Compound	Symmetry	Case	Method	Remark	Result
layered hexagonal (held flat) GaN with Sc on 45.8% of the cation sites	-	stress-free, one quasi-random Ga26Sc22N48 cell	DFT (LDA)	-	a 3.476 Å; lattice constant c 4.449 Å
CH₂CCH₂ on Ru(0001)	-	-	optB88-vdW//rev-vdW-DF2	the same calculation in rev-vdW-DF2 missed its lab check on binding energies	G_ads (harmonic), 10 Pa, 200 °C -1.14 eV; G_ads (harmonic), 10 Pa, 300 °C -0.87 eV; G_ads (harmonic), 10 Pa, 400 °C -0.61 eV
electron-induced ion-pair dissociation of gaseous ScCl₃(PH₃) into PH₃⁺ and ScCl₃⁻	-	-	PBE0-D3(BJ)//ωB97X-D3(BJ)	not checked against measurements	thermochemical threshold at 0 K 8.81 eV
wurtzite-type ZnO containing Ga at 8.33% of cation sites and charge-balancing cation vacancies at 4.17% of cation sites	-	zero stress, one Zn₄₂Ga₄O₄₈ special quasirandom structure (SQS)	DFT-HSE06	not checked against measurements	static dielectric constant perpendicular to c at fixed strain 8.14; static relative permittivity εr along c at constant strain 9.56
monoclinic HfO₂	-	Re_Hf, global-minimum configuration found for each charge state	DFT-r2SCAN	not checked against measurements	relaxation volume in charge state +1 with the Fermi level at the valence band maximum -5.5 Å3; defect relaxation volume in charge state +1 at EF = E_CBM -4.6 Å3
non-polar orthorhombic (Pbcn) HfO2 with Sr on 6.25% of the cation sites and compensating vacancies on 3.12% of the O sites, with the dopants filling adjacent cation planes in turn, normal to the polar phase's b axis	-	Hf₃₀Sr₂O₆₂ supercell, zero stress	DFT-PBEsol	not checked against measurements	energy difference from the polar Pca2_1 phase, E − E(Pca2_1) 97.3 meV per formula unit
amorphous In-Ga-Zn oxide (In:Ga:Zn = 1:2:1)	-	H atom (neighbours Zn at 1.55 Å (which has 4 O), Ga at 2.06 Å (4 O); nearest O at 2.43 and 2.44 Å) at interstitial H (charge -1; as H on metal; nearest metals Zn at 1.5 Å, Ga at 2.1 Å, In at 3.3 Å, Zn at 3.4 Å and Ga at 3.5 Å)	DFT-r2SCAN	such values missed their lab check, which had only other elements; a learned potential made the glass; usually not the lowest form at this charge; includes a lasting rearrangement of the glass	NQCC C_Q for ²H 0.075 MHz; electric field gradient asymmetry parameter 0.23
NiAl	Pm3̄m, #221	vacancy-assisted ruthenium migration, substitutional on the Ni site, paired with a Ni vacancy, chemical potentials limited by the elemental phases or spontaneous vacancy formation, competing compounds neglected	RPBE on r²SCAN geometries	the same calculation in r2SCAN missed its lab check; diffusion in real samples may be far faster	activation energy of diffusion with equilibrium vacancies, Ni-rich 4.19 eV; activation energy of diffusion with equilibrium vacancies, Al-rich 3.15 eV
β-ZrF4(100) with one added ZrF4 unit	-	reaction Zr* + 4 F* + PMe3(g) → ZrF4(PMe3)(g) at the added Zr atom (originally bonded to 6 F), 1.54 nm² cell	r²SCAN+rVV10	not checked against measurements	overall reaction energy per atom removed 1.12 eV
an adatom of W on free-standing monolayer 2H-WSe2	-	-	dielectric-dependent range-separated hybrid r²SCAN	the same atoms are lower as another defect; a charge is only barely stable; such values missed their lab check	(-2/-1) double acceptor level above the valence band 2.56 eV; (-2/-1) double acceptor level below the conduction band 0.02 eV; CTL (-1/-2) w.r.t. vacuum -3.21 eV
LaF₃(0001)	-	reaction La(CH3)* + 2 F* → La vacancy + LaF2(CH3)(g) at a top La atom (originally bonded to 9 F), surface unit cell of 1.33 nm²	HSE06-D3(BJ)//r²SCAN+rVV10	not checked against measurements	energy to desorb the etch product 5.74 eV
BHBr₂ on Mo(321)	-	-	rev-vdW-DF2	-	ΔZPE of adsorption -0.01 eV; Bader net charge Q_ads -0.86 e; adsorbate-induced work function change, one adsorbate per 1.11 nm² -0.08 eV; highest unscaled harmonic adsorbate frequency ω_max 2029 cm^-1
the gas-phase dissociation HfF3(NH3) → HfF3 + NH3	-	-	ωB97M-V//ωB97X-D3(BJ)	not checked against measurements	0 K bond dissociation energy 0.90 eV
SiCl₂CH₃ on Cu(111)	-	-	rev-vdW-DF2	-	shortest adsorbate-to-substrate Si–Cu bond distance 2.29 Å; C–H bond length in the adsorbate 1.10 Å; C–Si bond length in the adsorbate 1.88 Å; Si–Cl bond length in the adsorbate 2.15 Å
Mg replacing Hf in the TiN(001) / a-HfO₂ / TiN(001) stack with 5.2 O atoms per nm² in excess	-	3.1 Å from the electrode's outer plane at interface 1, in the amorphous HfO2, at a site bonded to 1 N + 7 O, 8.6×10¹³ per cm²	LAK	one site in one model	defect-induced gain in Bader electrons of the electrode -0.73; qB(Mg), the net Bader charge 1.76 e
YZn5	P6/mmm	r2SCAN structure	DFT-PBEsol	-	mean Fermi velocity vF 7.44 ×10⁵ m/s
amorphous phase of In-Ga-Zn-O with 2:2:1 cation stoichiometry	-	O atom (bonded to 2 In and 1 Ga at 1.94 to 2.20 Å), defect-free, melt-quenched sample 8	HSE06 on r²SCAN geometries	such values missed their lab check; a learned potential made the glass	nuclear quadrupole coupling constant C_Q of ¹⁷O 4.67 MHz
gas-phase EI fragmentation IrH₂F + e⁻ → [IrHF]⁺ + H + 2e⁻	-	-	ωB97M-V//ωB97X-D3(BJ)	not checked against measurements	thermochemical threshold at 0 K 12.48 eV
amorphous phase of In-Ga-Zn-O with 1:3:2 cation stoichiometry	-	O atom (neighbours Ga at 1.88 Å (which has 4 O), Ga at 2.02 Å (5 O), In at 2.17 Å (6 O)), quenched sample no. 3, free of defects, convolved with a 1 eV broadening function, energies calibrated on the observed peak of ZnO	LAK with a full core hole on r²SCAN geometries	not checked against measurements; a learned potential made the glass	O K-edge XAS peak cross-section (1st of 2 peaks) 1.21 Mb; peak absorption cross section at the oxygen K edge (2nd peak out of 2) 0.76 Mb
Mn substituting for Al at the Σ5 (310)[001] symmetric tilt grain boundary in CsCl-type RhAl	-	one solute atom per 0.84 nm²	DFT-PBEsol	not checked against measurements	Rice-Wang embrittlement energy per solute atom, signed negative for embrittlers and positive for cohesion enhancers, solute not redistributed after cleavage 0.10 eV
the gas-phase dissociation WSF2 → WF2 + S	-	-	CCSD(T)//ωB97X-D3(BJ)	not checked against measurements; a ground state's spin is unsure	0 K bond dissociation energy 5.35 eV
vacancy on an inner site of N in free-standing monolayer WSi2N4	-	-	rev-vdW-DF2	such values missed their lab check	(-2/-1) double acceptor level above the valence band 2.41 eV; (-2/-1) double acceptor level below the conduction band -0.33 eV; CTL (-1/-2) w.r.t. vacuum -2.93 eV
Ir(CH₂CCH₂)* → Ir* + CH₂CCH₂* on the Si-terminated IrSi(011) surface (b < a < c)	-	-	rev-vdW-DF2	this method missed its lab check; DFT didn't follow the whole path	forward activation barrier from the adsorbed reactant 1.09 eV
Cl→Ir substitution (Cl in place of Ir) at the Σ3 (112)[11̄0] symmetric tilt GB in CsCl-structure IrAl	-	solute concentration at the boundary of 1 atom/0.88 nm²	DFT-r2SCAN	not checked against measurements	Δ(2γ_int) per solute atom in the Rice-Wang model, solute at its most stable site on either fracture surface (negative = embrittling) -5.45 eV; change in ideal work of separation per area, solute in its most stable free-surface site on either side -0.99 J/m^2; surface binding energy of the solute with respect to a substitutional site in bulk IrAl, most stable site on either fracture surface, negative for binding -6.97 eV